Simulation summary

| compound | symmetry | theory | formation energy [eV per atom] |
|---|---|---|---|
| Ni3In2Bi | #191 | r²SCAN | -0.07 |